Computed values

(Ge)(O)(Si)Si dangling-bond center, with the DB on the central Si, near the SiO2/Si0.5Ge0.5(001) interface (Si0.5Ge0.5 coherently strained to Si), 0.7 Å into the Si0.5Ge0.5 from interface 2, total charge +1, reaction: among the atoms of Si-H + H on an anion, a step that breaks O-H and forms H-H by HISS (remark: one path at one site in one model; the H2 is bound to the site; the same calculation in HSE06 missed its lab check) => reactant-state energy relative to the separated neutral dangling bond, H2 gas molecule and hole at the top of the Si0.5Ge0.5 valence band 0.10 eV, final-state energy relative to the isolated neutral dangling bond, gas-phase H2 and a hole at the Si0.5Ge0.5 VBM 0.29 eV